DFT results

* Ir9ZrSc2 (P4/mmm), v(Ir)[0] (site 1 of 4), cell size N_atoms = 24: N12 electronic DOS in a window of about ±0.4 eV centered on the Fermi energy 0.931 states/eV per atom
* barium aluminum tantalate (R-3m), Zn(Al) (site 1 of 2), 1 out of 4: r²SCAN total spin moment per cell 1 Bohr magnetons, maximum local spin moment 0.104 Bohr magnetons
* barium disulfide (0 1 0) surface (C2/c), t_film = 7.0 Å: SCAN VBM depth below vacuum 3.54 eV
* SnCoFe2 (F-43m), Co(Sn)[0], cell size N_atoms = 32: PBEsol electronic DOS in a window of about ±0.4 eV centered on the Fermi energy 0.764 states/eV per atom, spin polarisation of the electronic states near the Fermi level -29.17 %, total spin moment per cell 46.35 Bohr magnetons, maximum local spin moment 2.797 Bohr magnetons
* Ti4La3O12 (Amm2), Ti(La)[0] (site 2 of 3), cell size N_atoms = 38: r²SCAN electronic DOS in a window of about ±0.4 eV centered on the Fermi energy 0.347 states/eV per atom
* cadmium silicon phosphide (I-42d), Cu(Cd), 1 out of 8: r²SCAN lattice parameter a 5.657 Å, unit cell dimension c 10.40 Å, average nearest-neighbor distance at the 4-coordinate dopant site 2.364 Å, relative change in volume per atom -2.067 %
* WTi2ZrN2 (0 1 0) surface (Amm2), t_film = 13.8 Å: r²SCAN mean distance to the closest neighbouring atom 2.088 Å, slab thickness between the outermost nuclei 12.90 Å, minimum interatomic distance 2.012 Å
* RhFe4Cr (F-43m): vdW-DF-C09 (remark: doubtful) electronic DOS in a window of about ±0.4 eV centered on the Fermi energy 0.963 states/eV per atom, spin polarisation of the electronic states near the Fermi level 11.47 %, maximum local spin moment 2.008 Bohr magnetons